DFT results

[r²SCAN] Mg₅O₆Zn (P4/mmm, #123): mean lattice thermal conductivity at 300 K = 22.46 W/(m K), lattice thermal conductivity across the c axis at 300 K = 25.92 W/(m K), lattice thermal conductivity along the c axis at 300 K = 15.55 W/(m K), mean lattice thermal conductivity at 300 K with a single isotope of each element = 23.60 W/(m K)
[PET-OMAD-S (machine-learned potential)] Al₂GaP₃ (Imm2, #44), at 4 gigapascals: mean lattice thermal conductivity at 300 K = 37.19 W/(m K), mean lattice thermal conductivity at 300 K with a single isotope of each element = 37.89 W/(m K)
[r²SCAN] MgTe₂Zn (P-4m2, #115): mean lattice thermal conductivity at 300 K = 12.68 W/(m K), lattice thermal conductivity across the c axis at 300 K = 13.24 W/(m K), lattice thermal conductivity along the c axis at 300 K = 11.55 W/(m K), mean lattice thermal conductivity at 300 K with a single isotope of each element = 13.21 W/(m K)
[PET-OMat-S (machine-learned potential)] Si₃Sn (P-6m2, #187), under uniaxial strain of +1% in the [0001] direction: mean lattice thermal conductivity at 300 K = 31.65 W/(m K), lattice thermal conductivity across the c axis at 300 K = 38.17 W/(m K), lattice thermal conductivity along the c axis at 300 K = 18.63 W/(m K), mean lattice thermal conductivity at 300 K with a single isotope of each element = 34.34 W/(m K)
[PET-OMAD-S (machine-learned potential)] InN₂Sc (Pmmn, #59), at 6 gigapascals: mean lattice thermal conductivity at 300 K = 13.66 W/(m K), mean lattice thermal conductivity at 300 K with a single isotope of each element = 13.67 W/(m K)
[GGA-PBEsol] TiSn3C4 (P3m1) (remark: doubtful): mean lattice thermal conductivity at 300 K = 76.50 W/(m K), lattice thermal conductivity along the c axis at 300 K = 43.14 W/(m K), mean lattice thermal conductivity at 300 K with a single isotope of each element = 103.5 W/(m K)
[PET-MAD-S 1.6 (machine-learned potential)] Ba₂HfO₄ (I4/mmm, #139): mean lattice thermal conductivity at 300 K = 4.662 W/(m K), mean lattice thermal conductivity at 300 K with a single isotope of each element = 4.676 W/(m K)
[r²SCAN] LaNbO₄ (I4₁/amd, #141): mean lattice thermal conductivity at 300 K = 5.791 W/(m K), lattice thermal conductivity across the c axis at 300 K = 5.178 W/(m K), lattice thermal conductivity along the c axis at 300 K = 7.018 W/(m K), mean lattice thermal conductivity at 300 K with a single isotope of each element = 5.794 W/(m K)
[r²SCAN] Ti3SnO8 (C222): mean lattice thermal conductivity at 300 K = 8.069 W/(m K), mean lattice thermal conductivity at 300 K with a single isotope of each element = 8.111 W/(m K)
[r²SCAN] InSb, at 3 gigapascals: mean lattice thermal conductivity at 300 K = 16.40 W/(m K), mean lattice thermal conductivity at 300 K with a single isotope of each element = 16.54 W/(m K); vs experimental value: InSb (sphalerite, F-43m) at ambient pressure: thermal conductivity = 16 W/(m K) (300 K)
[GGA-PBEsol] zinc blende CdSe (F-43m, #216): mean lattice thermal conductivity at 300 K = 9.246 W/(m K), mean lattice thermal conductivity at 300 K with a single isotope of each element = 9.579 W/(m K); vs experimental value: CdSe (wurtzite, P63mc): thermal conductivity = 6.2 W/(m K) (single crystal)
[PET-MAD-S 1.6 (machine-learned potential)] Al5AsSb4 (R3m), -0.8% biaxial strain in the (0001) plane: mean lattice thermal conductivity at 300 K = 30.48 W/(m K), lattice thermal conductivity across the c axis at 300 K = 33.48 W/(m K), mean lattice thermal conductivity at 300 K with a single isotope of each element = 31.03 W/(m K)
[GGA-PBEsol] CdTe: mean lattice thermal conductivity at 300 K = 6.620 W/(m K), mean lattice thermal conductivity at 300 K with a single isotope of each element = 6.781 W/(m K); vs experimental value: thermal conductivity = 6.3 W/(m K) (cubic, 300 K)
[PET-OMat-S (machine-learned potential)] GeO₄Sn (Pmn2₁, #31): mean lattice thermal conductivity at 300 K = 16.64 W/(m K), mean lattice thermal conductivity at 300 K with a single isotope of each element = 17.12 W/(m K)
[GGA-PBEsol] GaAlN2 (R-3m), at 6 GPa (remark: doubtful): mean lattice thermal conductivity at 300 K = 23.32 W/(m K), lattice thermal conductivity across the c axis at 300 K = 23.62 W/(m K), lattice thermal conductivity along the c axis at 300 K = 22.72 W/(m K), mean lattice thermal conductivity at 300 K with a single isotope of each element = 23.53 W/(m K)
[PET-OMat-S (machine-learned potential)] Ga₂MgO₄ (R3m, #160): mean lattice thermal conductivity at 300 K = 14.53 W/(m K), lattice thermal conductivity across the c axis at 300 K = 13.92 W/(m K), lattice thermal conductivity along the c axis at 300 K = 15.74 W/(m K), mean lattice thermal conductivity at 300 K with a single isotope of each element = 14.68 W/(m K); vs experimental value: Ga2MgO4 (spinel, Fd-3m): thermal conductivity = 16.26 W/(m K) (single crystal, 298 K)
[r²SCAN] Al₅AsP₃Sb (R3m, #160) (remark: doubtful): mean lattice thermal conductivity at 300 K = 32.55 W/(m K), lattice thermal conductivity along the c axis at 300 K = 13.13 W/(m K), mean lattice thermal conductivity at 300 K with a single isotope of each element = 32.77 W/(m K)
[r²SCAN] Mg2CdSe3 (Cmc21): mean lattice thermal conductivity at 300 K = 6.045 W/(m K), mean lattice thermal conductivity at 300 K with a single isotope of each element = 6.246 W/(m K)
[r²SCAN] KNaSnSr (F-43m, #216): mean lattice thermal conductivity at 300 K = 1.079 W/(m K), mean lattice thermal conductivity at 300 K with a single isotope of each element = 1.084 W/(m K)
[r²SCAN] Mg₅O₇Zn₂ (I4/mmm, #139): mean lattice thermal conductivity at 300 K = 18.80 W/(m K), lattice thermal conductivity across the c axis at 300 K = 21.43 W/(m K), mean lattice thermal conductivity at 300 K with a single isotope of each element = 19.39 W/(m K)
[PET-OMat-S+D3(BJ) (machine-learned potential)] O₂Ti (Pnma, #62): mean lattice thermal conductivity at 300 K = 8.402 W/(m K), mean lattice thermal conductivity at 300 K with a single isotope of each element = 8.436 W/(m K); vs experimental value: O2Ti (phase not stated): thermal conductivity = 8.4 W/(m K) (300 K, not direction-resolved)
[PET-OMat-S (machine-learned potential)] CuN₂P (I-42d, #122), under uniaxial strain of +2.4% in the [001] direction: mean lattice thermal conductivity at 300 K = 11.09 W/(m K), lattice thermal conductivity across the c axis at 300 K = 9.399 W/(m K), lattice thermal conductivity along the c axis at 300 K = 14.47 W/(m K), mean lattice thermal conductivity at 300 K with a single isotope of each element = 11.13 W/(m K)
[PET-OMat-S (machine-learned potential)] MgHgSe2 (R3m): mean lattice thermal conductivity at 300 K = 2.444 W/(m K), lattice thermal conductivity across the c axis at 300 K = 2.788 W/(m K), lattice thermal conductivity along the c axis at 300 K = 1.756 W/(m K), mean lattice thermal conductivity at 300 K with a single isotope of each element = 2.482 W/(m K)
[PET-OMAD-S (machine-learned potential)] MgO₂Zn (I4₁/amd, #141), at 5 gigapascals: mean lattice thermal conductivity at 300 K = 15.36 W/(m K), lattice thermal conductivity across the c axis at 300 K = 15.15 W/(m K), lattice thermal conductivity along the c axis at 300 K = 15.78 W/(m K), mean lattice thermal conductivity at 300 K with a single isotope of each element = 15.60 W/(m K)
[PET-MAD-S 1.6 (machine-learned potential)] HfZrO4 (Cmmm), +0.5% biaxial strain in the (100) plane: mean lattice thermal conductivity at 300 K = 18.25 W/(m K), mean lattice thermal conductivity at 300 K with a single isotope of each element = 18.42 W/(m K)
[PET-OMat-S (machine-learned potential)] MgZrN2 (R-3m): mean lattice thermal conductivity at 300 K = 14.30 W/(m K), lattice thermal conductivity across the c axis at 300 K = 16.45 W/(m K), lattice thermal conductivity along the c axis at 300 K = 10.01 W/(m K), mean lattice thermal conductivity at 300 K with a single isotope of each element = 14.73 W/(m K)
[PET-OMat-S (machine-learned potential)] AlN₃ScY (P3m1, #156), under uniaxial strain of +1% in the [0001] direction: mean lattice thermal conductivity at 300 K = 5.989 W/(m K), lattice thermal conductivity across the c axis at 300 K = 5.904 W/(m K), lattice thermal conductivity along the c axis at 300 K = 6.160 W/(m K), mean lattice thermal conductivity at 300 K with a single isotope of each element = 5.990 W/(m K)
[PET-OMAD-S (machine-learned potential)] AlAsGa₂P₂ (Imm2, #44), +3% biaxial strain parallel to (010): mean lattice thermal conductivity at 300 K = 26.67 W/(m K), mean lattice thermal conductivity at 300 K with a single isotope of each element = 27.17 W/(m K)
[PET-OMat-S (machine-learned potential)] SrSnTe2 (R-3m) (remark: doubtful): mean lattice thermal conductivity at 300 K = 1.496 W/(m K), lattice thermal conductivity across the c axis at 300 K = 1.429 W/(m K), lattice thermal conductivity along the c axis at 300 K = 1.629 W/(m K), mean lattice thermal conductivity at 300 K with a single isotope of each element = 1.507 W/(m K)
[PET-OMat-S (machine-learned potential)] Ca₆HfO₈ (Fm-3m, #225): mean lattice thermal conductivity at 300 K = 5.824 W/(m K), mean lattice thermal conductivity at 300 K with a single isotope of each element = 5.866 W/(m K)
[r²SCAN] LiNbO₆Te (R3, #146): mean lattice thermal conductivity at 300 K = 12.49 W/(m K), lattice thermal conductivity across the c axis at 300 K = 11.11 W/(m K), lattice thermal conductivity along the c axis at 300 K = 15.25 W/(m K), mean lattice thermal conductivity at 300 K with a single isotope of each element = 12.60 W/(m K)
[r²SCAN] As₄Li₄Mg₃Zn (P-43m, #215): mean lattice thermal conductivity at 300 K = 5.591 W/(m K), mean lattice thermal conductivity at 300 K with a single isotope of each element = 5.736 W/(m K)